Computed values

Compound	Symmetry	Case	Method	Remark	Result
magnesium zirconium rhodium germanide (Mg2ZrRh4Ge)	#123	-	r2SCAN	-	a 4.321 Å; cell length c 6.414 Å; density 8.654 g/cc; ⟨dNN⟩ 2.664 Å
A15 tungsten	-	-	MS2	-	average DOS within approximately ±0.2 eV of the Fermi level 0.302 states/eV per atom
Pt3SO5	#146	-	rVV10	-	hole effective mass mh* harmonically averaged over directions 1.780 m_0; isotropic shear modulus μ (Hill approximation) 45.24 GPa; polycrystalline Young's modulus (Hill) 112.9 GPa; ω_max(Γ) of the simulation cell 542.9 cm-1; mixing enthalpy with respect to P-3m1 PtO2 and P-3m1 PtS2 28.95 meV/atom; Poisson's ratio (Hill) 0.247
In3Al2P3As2	R3m	at 3 GPa	r2SCAN	without LO-TO splitting	highest-frequency Γ mode without LO–TO splitting 458 cm-1
ZrTiAg intermetallic	#107	-2% [100] uniaxial strain	r2SCAN	-	average DOS within approximately ±0.2 eV of the Fermi level 0.683 states/eV per atom; mean carrier speed at the Fermi energy 3.322 10⁵ m/s; strain energy Es 2.774 meV/atom; axial stress under uniaxial loading (tensile positive) -2.293 GPa
MgCdHgMnO4	#8	-	HSE06	not the ground state	net spin moment 0.62 μ_B/atom
CaMgTl2BrCl5	P1	at 1 GPa	DD-r2SCANH	-	calculated minimum vertical band gap 5.695 eV
VAu intermetallic	#129	-	r2SCAN	-	net spin moment 0.45 μ_B/atom